Computed values

Within r2SCAN+rVV10, trigonal HfSe₂ [P3̄m1] is found to have an electron affinity of the monolayer of 4.95 eV, a layer thickness z_max − z_min from atomic coordinates of 3.12 Å, a monolayer strain on release from the crystal of 0.0 %, an interlayer distance in the bulk crystal of 6.21 Å and a closest interlayer contact distance of 3.77 Å.